WCl₅ adsorbed on the Ru(0001)(2×2)-O surface with O in hcp hollows at 1/4 ML, intact molecule, surface coverage 0.99 nm^-2
functional: r2SCAN+rVV10
shortest bond from adsorbate Cl to surface Ru: 2.46 Å
shortest bond from adsorbate W to surface O: 2.01 Å
largest change in W-Cl bond length on adsorption: 0.316 Å